r2SCAN+rVV10 predicts that RbBr2 (C2/m, monoclinic) has a lowest Γ-point optical vibrational wavenumber of 43 cm^-1 and a frequency of the highest optical mode at the Γ point (LO–TO splitting included) of 229 cm^-1.
r2SCAN+rVV10 gives Pb2Si2PoO8 (R-3m, rhombohedral) a lowest Γ-point optical vibrational wavenumber of -119 cm^-1 and a frequency of the highest optical mode at the Γ point (LO–TO splitting included) of 1095 cm^-1.
r2SCAN+rVV10 gives Bi2Te3 (P-3m1) a lowest Γ-point optical vibrational wavenumber of 39 cm^-1, a frequency of the highest optical mode at the Γ point (LO–TO splitting included) of 147 cm^-1 and an average frequency of the IR-active modes of 71 cm^-1.
r2SCAN+rVV10 predicts that stannite Cu2ZnSiTe4 has a lowest Γ-point optical vibrational wavenumber of 55 cm^-1 and a frequency of the highest optical mode at the Γ point (LO–TO splitting included) of 358 cm^-1.
r2SCAN+rVV10 gives Rb3TaO4 (Pnma) a lowest Γ-point optical vibrational wavenumber of 25 cm^-1 and a frequency of the highest optical mode at the Γ point (LO–TO splitting included) of 849 cm^-1.
r2SCAN+rVV10 gives K2NbO3F (I4mm) a lowest Γ-point optical vibrational wavenumber of 86 cm^-1 and a frequency of the highest optical mode at the Γ point (LO–TO splitting included) of 851 cm^-1.
r2SCAN+rVV10 predicts that Cs2HfO3 (Cmcm, orthorhombic) has a lowest Γ-point optical vibrational wavenumber of 49 cm^-1 and a frequency of the highest optical mode at the Γ point (LO–TO splitting included) of 727 cm^-1.
r2SCAN+rVV10 gives nepheline (NaAlSiO4) a lowest Γ-point optical vibrational wavenumber of 67 cm^-1 and a frequency of the highest optical mode at the Γ point (LO–TO splitting included) of 1213 cm^-1.